DFT results

* PbIn2ThTe4 [P2/m]: r2SCAN+rVV10 shifted to the HSE06 gap refractive index at 589 nm (along b) 4.64, refractive index at 589 nm (at 20° from c) 4.67, refractive index at 589 nm (at 38° from a) 5.16